DFT results

glassy InGaZnO$_{4}$, O atom (bonded to 1 In and 2 Ga at 1.86 to 2.16 Å), quenched sample no. 3, free of defects / r2SCAN with semicore states (remark: such values missed their lab check; a learned potential made the glass) / ¹⁷O quadrupolar coupling constant C_Q: 5.50 MHz